Formula	System	Method	Remark	E_B(Hf 4f7/2) − E_B(substrate Hf 4f7/2) [eV]
hydroxylated (-111) surface of monoclinic HfO2 with 2.3 terminal and 2.3 bridging OH groups per nm²	surface Hf atom (bonded to 6 O, and to N of the adsorbate; 1.5 Å below the adsorbate-free surface's top heavy atom; one of 2 alike) beside intact adsorbed W(NtBu)2(NMe2)2, θ = 0.57 nm⁻²	PBEsol ΔSCF on r²SCAN+rVV10 geometries	its lab check passed, but had no case like this; at best metastable, as a reacted form is lower; less sure for a transition metal in a compound	-0.07